According to SCAN+rVV10, the (001) surface of Ta2WGe6 (space group C222) (20.1 Å film) has a D(E) averaged from about 0.2 eV below to about 0.2 eV above EF of 0.480 states/eV per atom.

According to r²SCAN, the (10-10) facet of FeV3Nb2 (space group P63/mmc) (film thickness 8.6 Å) has a D(E) averaged from about 0.2 eV below to about 0.2 eV above EF of 1.189 states/eV per atom.

At the GGA-PBEsol level, the (100) surface of SrAu5Zn (space group I-4m2) (7.1 Å film) (remark: doubtful) shows a D(E) averaged from about 0.2 eV below to about 0.2 eV above EF of 0.253 states/eV per atom.

At the HSE level, Pd2RuHf3 (space group P4/mmm) shows a D(E) averaged from about 0.2 eV below to about 0.2 eV above EF of 0.482 states/eV per atom.

At the HSE level, the (11-20) surface of PdAu3Sn6 (space group P3m1) (6.8 Å film) shows a D(E) averaged from about 0.2 eV below to about 0.2 eV above EF of 0.328 states/eV per atom.

At the r²SCAN level, the (110) facet of Al3AuY4 (space group P4/mmm) (film thickness 7.6 Å) shows a D(E) averaged from about 0.2 eV below to about 0.2 eV above EF of 0.860 states/eV per atom.

According to HSE, a 2D sheet of TiWZr2Te8 (space group C2/m) (1L) has a D(E) averaged from about 0.2 eV below to about 0.2 eV above EF of 0.520 states/eV per atom.

At the GGA-PBEsol level, a (100)-oriented film of HfGe2BiO8 (t ≈ 10 Å, outermost O atoms replaced with Se) (remark: doubtful) shows a D(E) averaged from about 0.2 eV below to about 0.2 eV above EF of 0.143 states/eV per atom.

At the GGA-PBEsol level, the (10-10) facet of Cu2NiSr (space group R-3m) (film thickness 7.1 Å) shows a D(E) averaged from about 0.2 eV below to about 0.2 eV above EF of 0.598 states/eV per atom.

According to WC, a (110)-oriented film of CdLi2Sb (~7 Å thick) has a D(E) averaged from about 0.2 eV below to about 0.2 eV above EF of 0.317 states/eV per atom.

According to r²SCAN+SOC, PdRhSc2 (space group P4/mmm) has a D(E) averaged from about 0.2 eV below to about 0.2 eV above EF of 0.503 states/eV per atom and an average Fermi velocity of 5.651 10⁵ m/s.

According to r²SCAN, the (101) surface of Zr4Ag (space group I4/m) (10.7 Å film) has a D(E) averaged from about 0.2 eV below to about 0.2 eV above EF of 1.132 states/eV per atom.

At the TM level, the (110) facet of AgPdZrMg (space group F-43m) (film thickness 9.3 Å) shows a D(E) averaged from about 0.2 eV below to about 0.2 eV above EF of 0.679 states/eV per atom.

At the r²SCAN level, the (110) facet of Au5ScY4 (space group P4/mmm) (film thickness 4.9 Å) shows a D(E) averaged from about 0.2 eV below to about 0.2 eV above EF of 0.944 states/eV per atom.

At the LDA level, a (110)-oriented film of Zn4AgLa5 (~8 Å thick) shows a D(E) averaged from about 0.2 eV below to about 0.2 eV above EF of 1.003 states/eV per atom.

According to r²SCAN, the (101) facet of SnWV (space group I4/mmm) (film thickness 9.4 Å) has a D(E) averaged from about 0.2 eV below to about 0.2 eV above EF of 0.850 states/eV per atom.

At the GGA-PBEsol level, the (100) surface of SrGaN (space group P4/nmm) (9.4 Å film) shows a D(E) averaged from about 0.2 eV below to about 0.2 eV above EF of 0.240 states/eV per atom.

At the r²SCAN level, the (010) facet of AlPtCa (space group Pbcm) (film thickness 3.8 Å) shows a D(E) averaged from about 0.2 eV below to about 0.2 eV above EF of 0.563 states/eV per atom.

At the GGA-PBEsol level, FeMn (space group P-3m1) shows a D(E) averaged from about 0.2 eV below to about 0.2 eV above EF of 1.180 states/eV per atom and an average Fermi velocity of 3.118 10⁵ m/s.

At the GGA-PBEsol level, the (10-10) surface of Y6PdBi2 (space group P-62m) (14.5 Å film) shows a D(E) averaged from about 0.2 eV below to about 0.2 eV above EF of 1.357 states/eV per atom.

At the GAM level, post-perovskite IrCaO3 (remark: doubtful) shows a D(E) averaged from about 0.2 eV below to about 0.2 eV above EF of 0.428 states/eV per atom and a maximum site-projected spin moment of 0.476 μ_B.

According to v2-sregTM, the (100) facet of NiSrSiN (space group P4/nmm) (film thickness 7.5 Å) has a D(E) averaged from about 0.2 eV below to about 0.2 eV above EF of 0.273 states/eV per atom.

According to SCAN+rVV10, a (001) film of SrPd5Bi2 (about 12 Å thick (on the ordered crystal's own axes), with Sb for the outermost Bi) has a D(E) averaged from about 0.2 eV below to about 0.2 eV above EF of 0.720 states/eV per atom.

According to GGA-PBEsol, a (100)-oriented film of Sc2Te (t ≈ 8 Å, outermost Sc atoms replaced with Hf) has a D(E) averaged from about 0.2 eV below to about 0.2 eV above EF of 1.413 states/eV per atom.

According to rev-vdW-DF2, a 2D sheet of SnHfS2Te2 (space group P2/m) (2 ML) has a D(E) averaged from about 0.2 eV below to about 0.2 eV above EF of 0.168 states/eV per atom.

According to GGA-PBEsol, a (010) film of Pd5Ag (about 12 Å thick, with Au for the outermost Pd) has a D(E) averaged from about 0.2 eV below to about 0.2 eV above EF of 1.081 states/eV per atom.

According to GGA-PBEsol, the (110) surface of ZrPd2Ag (space group P4/mmm) (7.3 Å film) has a D(E) averaged from about 0.2 eV below to about 0.2 eV above EF of 0.403 states/eV per atom.

According to HSE, the (100) facet of Ti2HfN2 (space group Immm) (film thickness 6.2 Å) has a D(E) averaged from about 0.2 eV below to about 0.2 eV above EF of 0.392 states/eV per atom.

At the r²SCAN+rVV10 level, the (10-10) facet of InNi2Mg (space group P63/mmc) (film thickness 11.1 Å) shows a D(E) averaged from about 0.2 eV below to about 0.2 eV above EF of 0.683 states/eV per atom.

According to SG4, the (001) surface of MgY2 (space group Cmcm) (8.1 Å film) has a D(E) averaged from about 0.2 eV below to about 0.2 eV above EF of 1.581 states/eV per atom.

According to vdW-DF3-opt1, the (11-20) surface of NbMoRuC (space group P-6m2) (7.5 Å film) has a D(E) averaged from about 0.2 eV below to about 0.2 eV above EF of 0.742 states/eV per atom.

At the GGA-PBEsol level, the (10-10) facet of V2HfB6 (space group P6/mmm) (film thickness 9.1 Å) shows a D(E) averaged from about 0.2 eV below to about 0.2 eV above EF of 0.270 states/eV per atom.